Simulation summary

rhombohedral MgN2Ti in R-3m / GGA-PBEsol / elastic constant C33 429.8 GPa / elastic constant C44 135.8 GPa / Hill-averaged Poisson ratio 0.194 / speed of sound (longitudinal, polycrystalline) 10.05 km s⁻¹ / aggregate shear-wave velocity VS 6.189 km s⁻¹ / Debye temperature (elastic) 954.3 K
tetragonal AlBN2 in P-4m2, at 5 GPa / PET-OMat-S (machine-learned potential) / isotropic average of the lattice thermal conductivity tensor at 300 K 105.3 W/(m·K) / phonon thermal conductivity perpendicular to the c-axis at 300 K 114.1 W/(m·K) / lattice thermal conductivity κL along c at 300 K 87.72 W/(m·K) / isotopically pure lattice thermal conductivity κ_pure at 300 K, averaged over x, y and z 107.8 W/(m·K)
HfTiBS in P-3m1 / LDA / calculated bandgap energy 0.00 eV
cubic CdCu2Zr in Fm-3m, on the lattice of ZrCu2Ga / r²SCAN / lowest zone-center optical phonon frequency (negative if imaginary) 158.3 1/cm
BaNiZnF6 in P312 / MACE-MPA-0 (machine-learned potential) / VRH shear modulus G 24.00 GPa / polycrystalline Young's modulus (Hill) 63.44 GPa / elastic constant C11 99.96 GPa / elastic constant C12 48.44 GPa / elastic constant C13 42.66 GPa / elastic constant C33 73.84 GPa
Ba2CdSeO6 in Fm-3m / PBEsol+D3(BJ) / average volume per atom 13.2 A^3/atom
tetragonal As2BiGa4P in I-4 / AM05 / average volume per atom 24.6 A^3/atom
tetragonal HfRu3Zr2 in P4/mmm, -3% uniaxial strain along [001] / r²SCAN / calculated bandgap energy 0.00 eV
MgHfF6 in C2/m / WC / calculated bandgap energy 7.64 eV
Pb3Cl3I2Br in R3 / r²SCANh (remark: doubtful: it includes the strain energy of another functional's geometry) / E_mix (ref. PbClI and PbClBr, both P3m1) 1.195 meV/atom
Hg4ZnSe2Te3 in Imm2 / PET-OMAD-S (machine-learned potential) / B0 46 GPa
RbKAuAs in P21/m, -1.5% biaxial strain in the (010) plane / GGA-PBEsol (remark: doubtful) / static εr 12.8
tetragonal InRuSc2 in P4/mmm, at 1 GPa / r²SCAN-L / average DOS within approximately ±0.2 eV of the Fermi level 0.354 states/eV per atom / mean Fermi speed 5.779 10⁵ m/s
monoclinic AlIn2MgSr2 in Cm, +1.5% uniaxial strain along [010] / PET-OMAD-S (machine-learned potential) / elastic strain energy 0.814 meV/atom / stress along the uniaxial loading direction (positive for tension) 0.860 GPa
Pb6S5Se in C2/m / SevenNet-l3i5 (machine-learned potential) / lowest zone-center optical phonon frequency (negative if imaginary) 19.44 1/cm
monoclinic AgI4K2Tl in P2/m / TASK / calculated bandgap energy 4.39 eV